Calculated properties

trigonal AgPt (P-3m1) (on the lattice of AuAg) was studied in PBEsol, where its phonon-induced electrical resistivity parallel to the basal plane at 300 K equals 11.65 uOhm cm, its phonon contribution to the c-axis resistivity at 300 K equals 15.07 uOhm cm, its λep equals 0.399 and its mean free path of electrons at 300 K equals 8.906 nm.
trigonal Sc2O2Te (P-3m1) was studied in HSE06, where its ΔEf equals -2.9 eV atom⁻¹.
tetragonal scheelite VBiO4 (I4_1/a) (+1% uniaxial strain along [001]) was studied in PBEsol, where its theoretical minimum direct band gap equals 2.179 eV.
TaPt (Cmcm) (-3% biaxial strain in the (010) plane) was studied in PBEsol (remark: without LO-TO splitting), where its maximum zone-center phonon frequency (no LO-TO splitting) equals 216 cm^-1.
Within HSE06, rhombohedral OsThH6 (R-3m) is found to have a θD^el of 406.4 K.
Within r²SCAN, In4P3N (P-43m) is found to have a density of states within about 0.4 eV of the Fermi energy of 0.099 states/eV per atom, a maximum zone-centre phonon frequency ω_max of the modelled cell of 431.9 cm^-1 and a formation energy referenced to the F-43m phases of InP and InN of 104.7 meV per atom.
Cs2AcLaSeS3 (Pm) was studied in PBEsol, where its static εr equals 13.
Within PET-OMat-S (machine-learned potential), tetragonal Cd3Ni2Co (P4/mmm) is found to have a cell volume per atom of 15 Å³/atom.